{"compound": "untwisted (0°) bilayer GaSe under in-plane interlayer translation from AbbA BccB to AbbA CaaC", "system": "at +4% biaxial strain, sites lettered from the bottom, anions in capitals", "method": "DFT (LDA)", "remark": "the same calculation in r2SCAN+rVV10 missed its lab check", "width of a shear domain wall (Frenkel-Kontorova model) [nm]": 3.53}
{"compound": "two-layer WSSe stack with atomic planes Se, W, S, S, W, Se from bottom to top, under interlayer sliding from AbA BcB into AbA CaC stacking", "system": "under a vertical pressure of 4 GPa, sites lettered from the bottom, anions in capitals", "method": "rev-vdW-DF2", "remark": "the same calculation in r2SCAN+rVV10 missed its lab check; sensitive to the choice of valence shells", "width of a shear domain wall (Frenkel-Kontorova model) [nm]": 2.60}